Simulation summary

Formula & Symmetry & System & Theory & Remark & Result & expt. \\
\hline
ZnV2O6 & Pbcn & Zn vacancy, in the growth that favours it most & r2SCAN with HSE06 band edges & further charges may be stable & E_f(q = +4, EF = E_VBM) -0.76 eV; E_f(q = +3, EF = E_VBM) -0.11 eV; E_f(q = +2, EF = E_VBM) 0.49 eV; E_f(q = +1, EF = E_VBM) 2.10 eV; E_f(q = 0, EF = E_VBM) 3.81 eV; E_f(q = -2, EF = E_VBM) 5.69 eV & - \\
gallium(III) nitride (GaN) & - & Be_i-P_N complex & HSE06 & shallow levels aren't counted & most positive stable net charge 2 e & - \\
C8H18Cu3N12O6S2 & P-1 & (1-10) surface, ending in H (out of HN) over half a plane of H, N (out of HN) and H & r2SCAN+rVV10 & - & H surface-atom displacement along the outward normal, referenced to the slab center -0.07 angstrom & - \\
BaGa2As2 & P21/c & S on As's site, site 4e at 0.29 0.11 0.97 & r2SCAN+rVV10 with HSE06 band edges & further charges may be stable & trap level Et − Ev (+/−) 1.25 eV; trap depth Ec − Et (+/−) 0.48 eV & - \\
KPt2S3 & R-3m, No. 166 & Br_S, at the defect's most favorable μ limit & r2SCAN with HSE06 band edges & - & defect formation energy with EF halfway between the VBM and CBM 2.20 eV & - \\
WO3 & Pbcn & O vacancy, site 8d at 0.22 0.49 0.01 & r2SCAN with HSE06 band edges & further charges may be stable & trap level Et − Ev (2+/+) 2.86 eV; trap depth Ec − Et (2+/+) 0.02 eV; trap level Et − Ev (+/0) 2.88 eV; trap depth Ec − Et (+/0) 0.00 eV & - \\
InAsS4 & I-4, No. 82 & As_i, at the defect's most favorable μ limit & r2SCAN+rVV10 with HSE06 band edges & further charges may be stable & defect formation energy with EF halfway between the VBM and CBM 1.85 eV & - \\
Cs3CdCl5 (110) & I4/mcm, No. 140 & top layer Cs2Cl2, then CsCl2, from the bulk band edges & r2SCAN+rVV10 & - & EA 2.2 eV & - \\
Y6In2O (110) & Fm-3m, No. 225 & top layer half a plane of Y, then Y2In2O & r2SCAN & - & direction-averaged surface stress (tensile positive) 1.3 N/m & - \\
wolframite-type nickel(II) molybdate (111) & - & top layer O, then O and O, from the bulk band edges & r2SCAN+U & - & IP 7.8 eV & - \\
cubic SrRuO3 & Pm-3m & (210) surface, ending in RuO2 over SrO & r2SCAN & - & workfunction 5.0 eV & SrRuO3 (perovskite, Pnma): work function = 5.2 eV \\
Ag2GaAlTe4 & I-4 & Ga on Ag's site, site 2a at 0 0 0 & r2SCAN+rVV10 with HSE06 band edges & further charges may be stable & luminescence band width at 300 K for capture of an electron by the defect with charge +2 0.28 eV & - \\
BaNi2(AsO4)2 (01-15) & R-3, No. 148 & top layer O, then O & r2SCAN+U & - & O surface-atom displacement along the outward normal, referenced to the slab center 0.04 angstrom & - \\
Sc6FeSb2 (11-20) & P-62m, No. 189 & top layer 2 Sc, then FeSb2 & r2SCAN & - & workfunction 3.3 eV & - \\
monoclinic zinc diarsenide (110) & - & top layer 2 Zn, then As, from the bulk band edges & r2SCAN & - & IP 4.5 eV & - \\
BeCdSi2As4 (101) & I-4, No. 82 & top layer Cd, then As, from the bulk band edges & HSE06 & - & EA 3.4 eV & - \\